First-principles data

formula & symmetry & theory & remark & mixing enthalpy with respect to C2/m Au$_2$Ag$_3$ and C2/m Zn$_2$Ag$_3$ [meV atom⁻¹] \\
\hline
ZnAuAg$_3$ intermetallic & Cm & HSE06 & doubtful: it includes the strain energy of another functional's geometry & -24.47 \\